r²SCAN with HSE06 band edges run on Si2CN4 (silicon carbodiimide nitride) in Aea2, Fe_i (remark: a lower state may be missing; the carriers may be the host's own; a charge may not be stable) finished: q_min (lowest stable charge state) = -3 e
r²SCAN+rVV10 run on bilayer of H-MoSTe (Te-Mo-S from the bottom) on H-MoSTe (S-Mo-Te from the bottom) in AbA CbC stacking, sites lettered from the bottom, anions in capitals (remark: not checked against measurements) finished: vacuum-aligned VBM at Γ (upper-side vacuum) = -6.070 eV, layer-resolved VBM weight (layer 1, numbered bottom to top) = 50 %, layer-resolved VBM weight (layer 2, numbered bottom to top) = 50 %, E_CBM at wave vector 0.59 × ΓK w.r.t. the vacuum above the top surface = -5.005 eV, layer-resolved CBM weight (layer 1, numbered bottom to top) = 50 %, layer-resolved CBM weight (layer 2, numbered bottom to top) = 50 %
HISS run on β-gallium sesquioxide in C2/m, Hf_Ga-V_O associate, on the Ga site with 6 O neighbours at a mean 2.00 Å and the O site with 3 Ga neighbours at a mean 1.87 Å, net spin 1 μB at charge +2 and 0 μB at charge +1, in a metastable form at charge +2 (remark: one charge is never the lowest (negative U); the pair isn't bound at some charges; the host also self-traps holes; such barriers missed their lab check, and real ones can be far lower) finished: classical hole capture barrier at charge +1 from the configuration coordinate diagram = 0.12 eV, ΔEb for h⁺ capture (Marcus), initial charge state +1 = 0.07 eV
rev-vdW-DF2 run on the reaction Ru(chd)(CO)3* → Ru(CO)3* + chd* on Al-terminated RuAl(100) precovered with 14.9 Al per nm², 1.61 nm² cell, chd: 1,3-cyclohexadiene (remark: this method missed its lab check on clean surfaces' barriers; the surface itself rearranges; the layer is metastable; DFT didn't follow the whole path) finished: reaction barrier measured from the adsorbed reactant = 0.40 eV
PBEsol on r²SCAN geometries run on Pd2Si (dipalladium silicide) in P-62m, In_i (remark: not checked against measurements) finished: solution energy of In relative to bulk In = 0.66 eV
PBEsol ΔSCF on r²SCAN+rVV10 geometries run on pristine (10-10) facet of β-phase Si3N4, Ga atom (in CH3Ga; bonded to C, and to 2 N of the surface) of reacted GaMe3 (split into CH3Ga (on N) and 2 × CH3 (on Si)), coverage 0.76 per nm² (remark: not checked against measurements; other products may be lower) finished: ΔBE(Ga 2p3/2) relative to Ga bonded to 3 C in GaMe3(g) = 0.61 eV
r²SCAN-D4/SMD//B3LYP-D4 run on aqueous-phase scission of the silicon–oxygen bond in SiH2(GeH3)-OH (a molecular model for SiGe) by the HF2⁻ ion, 3 further explicit waters, etchant at 1 mol/L, associative path (remark: this method missed its lab check; no saddle was found, so a constrained structure stands in for it) finished: Gibbs free energy of the first transition state (Si-F bond formation) relative to the separated reactants at 25 °C = 47.3 kJ/mol, Gibbs free energy of TS3 (Si-O bond cleavage) relative to the separated reactants at 25 °C = 32.1 kJ/mol
harmonic transition-state theory on r²SCAN+rVV10//rev-vdW-DF2 run on adsorbed H2 reacting with adsorbed F to give adsorbed HF and adsorbed H on Si-terminated HfSi(210) (axes b < c < a) (remark: the same calculation in rev-vdW-DF2 missed its lab check on barriers) finished: log10 of the forward reaction rate per site in s⁻¹ at unit coverages and 200 °C = -5.0, log10 of the forward reaction rate per site in s⁻¹ at unit coverages and 300 °C = -2.0, log10 of the forward reaction rate per site in s⁻¹ at unit coverages and 400 °C = 0.1, log10 of the reverse rate coefficient in s⁻¹ per surface site at 300 °C, for unit coverages of the reacting species = 9.5
DFT-r2SCAN run on amorphous 4:1:1 indium-gallium-zinc oxide, O atom (bonded to 3 In and 1 Ga; 3.84 Å from the defect) at interstitial H (charge -1; as a hydroxyl; nearest metals In at 2.6 Å, In at 2.7 Å, In at 2.7 Å, In at 2.7 Å and In at 2.7 Å) (remark: not checked against measurements; a learned potential made the glass; the structure isn't a minimum in HSE06; it may ionize in a larger cell; metals trap two of the electrons, and in HSE06 such forms are almost never as stable as charge +1; without the cell's charged background, about 0.2 eV higher per unit of positive charge; with the core hole its sign may differ) finished: O 1s XPS binding energy shift (initial-state approximation) referenced to the mean of all O sites in the defect-free film = 0.34 eV, O 1s binding energy shift without final-state effects, relative to the same atom in the absence of the defect = 0.10 eV
r²SCAN on HSE06 geometries run on C in Fd-3m, Be on C's site next to O on C's site, charge -1, spin 1/2, about Cs symmetry, nucleus: O with 2 C at 1.45 Å and 1 Be at 1.62 Å, part of the defect, 2.07 Å from the atom with the most spin (remark: in a test radical the isotropic part was over 25% off the all-electron value) finished: ¹⁷O hyperfine coupling (Axx + Ayy + Azz)/3 = -176 MHz, axial component of the ¹⁷O hyperfine tensor, (A∥ − A_iso)/2 = -14.2 MHz
HISS run on B_Si–H complex near the SiO2/Si(001) interface (model 2), 2.8 Å into the Si from interface 1 (remark: one site in one model; includes a wider rearrangement of the stack; not checked against measurements) finished: passivation energy relative to H2 molecules (negative if exothermic) with the Fermi level at Si midgap = 0.21 eV
DFT-PBEsol run on alpha-cristobalite SiO2 (101) surface carrying 4.9 × 10¹⁴ single silanols/cm², band of the O-H stretch of OH bonded to Hf (the 2nd highest in wavenumber of 3 such; one mode per cell) at the reacting site before the step Hf-O-H* + TiCl4 → Hf-O-TiCl3* + HCl (earlier: HfCl4 binds at O-H and loses Cl as HCl, then H2O replaces the grafted group's Cl with OH, releasing HCl (three times)), 1.6 nm² cell finished: bond length averaged over the stretching bonds = 0.969 Å